Simulation summary

We ran r²SCAN ΔSCF on r²SCAN+rVV10 geometries on an O atom (in C2H6InO3; bonded to H and O; accepting 2 H bonds from O, donating an H bond to O) of the adsorbed product of the step O-InMe2* + O3 → O-InMe(CH2-OOOH)* (earlier: InMe3 binds at O-H and loses Me as CH4) on (101)-oriented α-cristobalite SiO2 with a single-silanol surface concentration of 4.9 × 10¹⁴ cm⁻² (coverage = 0.61/nm2) (remark: its lab check passed, but had no case like this; the product may have lower forms) and found that its EB(O 1s) (adsorbate-free surface E_vac = 0, calibrated to one experimental line) is 538.78 eV, its EB(O 1s) − EB(substrate O 1s) is 0.81 eV, its initial-state part of BE(O 1s) − BE(substrate O 1s) is 1.41 eV and its final-state (screening) contribution to the O 1s binding energy shift from the substrate line is -0.60 eV.
When gaseous NbF3Cl2⁻ (doublet, anion of: dichlorotrifluoroniobium) is calculated with ωB97X-D3(BJ), the Nb Hirshfeld charge is 0.73 e, the lowest F Hirshfeld atomic charge is -0.31 e, the most positive F net atomic charge by Hirshfeld partitioning is -0.29 e, the Hirshfeld (stockholder) charge of each Cl atom is -0.41 e, the Hirshfeld spin on Nb is 0.82 and the lowest Hirshfeld spin population (Nα − Nβ) on one F atom is 0.00.
We ran r²SCAN+rVV10 on ferroelectric orthorhombic (Pca2_1) Hf0.5Zr0.5O2(001) sandwiched between TaN(110) electrodes under short-circuit conditions (tFE = 8 cation layers, ordered cations, B1-TaN strained to the FE lattice, abrupt monodomain model, P vs. cubic fluorite) (remark: not checked against measurements) and found that its algebraically smaller principal strain of the electrode made commensurate with the film (compression negative) is -2.4 % and its principal strain ε_max of the electrode constrained to the film lattice (negative if compressive) is -0.6 %.
When wurtzite AlN ((0001) film at -3% biaxial strain) is calculated with r²SCAN+rVV10 (remark: not checked against measurements), the a-axis lattice parameter is 3.011 Å and the c-axis lattice constant is 5.050 Å.
We ran rev-vdW-DF2//r²SCAN+rVV10 on NH3 adsorbed on zinc-blende ZnS(110), with one H2S for each top Zn, a third of them split into SH and H (coverage 0.82 per nm², reacted: NH4 (with H from the surface, unbound)) (remark: not checked against measurements; the surface is metastable, as it has a lower form; other products may be lower) and found that its ΔE_ads, reactive, from the gas phase (exothermic < 0) is -0.88 eV.
We ran r²SCAN ΔSCF on an O atom (bonded to 1 Al at 1.75 Å and 2 Mo at 2.01 to 2.20 Å; 1.7 Å into the amorphous Al2O3 from the electrode's outer plane) in a stack of amorphous Al2O3 layer between (110)-oriented molybdenum electrodes with an additional 6.2 oxygen atoms per square nanometre (remark: atoms' shifts narrowly missed their lab check; one small model of the interface; the stack has a lower, rebuilt form; the oxide's binding energies are probably too high) and found that its O 1s binding energy relative to the Fermi level, calibrated to one measured line is 530.10 eV.
When an O atom (neighbours Zn at 1.95 Å (which has 3 O), Zn at 1.98 Å (4 O), In at 2.09 Å (5 O), In at 2.13 Å (6 O); 2.78 Å from the defect) at an O vacancy (charge 0; the missing O was bonded to 2 In and 2 Zn; nearest metals Zn at 1.6 Å, In at 2.0 Å, Zn at 2.2 Å, In at 2.6 Å and Zn at 2.7 Å) in amorphous InZnO_x (In/Zn = 1/3) (broadened by 1 eV, energy scale aligned to the experimental peak of ZnO) is calculated with LAK with a full core hole on r²SCAN geometries (remark: not checked against measurements; a learned potential made the glass; it may ionize in a larger cell), the oxygen K-edge photoabsorption cross section at peak 1 of 2 is 0.75 Mb and the oxygen K-edge photoabsorption cross section at peak 2 of 2 is 1.08 Mb.
We ran rev-vdW-DF2 on the reaction SiHN(C(CH3)(NCH3))(CH3)* → Me-amd* + SiH* on Ir(111) (Me-amd: N,N'-dimethylacetamidinate) and found that its length of the breaking N-Si bond in the transition state is 2.37 Å, its rigid-slab imaginary frequency at the first-order saddle point, given as a positive number is 208 cm-1, its q_Bader(ads) at the TS is 0.90 e and its ΔZPE‡ (forward) is -0.03 eV.